Q: What does r²SCAN+rVV10 give for tetragonal SnTl2Te5 (No. 140)?
A: The ΔHf is -0.2 eV per atom.

Task: estimate the r2SCAN result for orthorhombic Ni2Mg8Li9 (No. 65).
Answer: ΔHf 0.0 eV per atom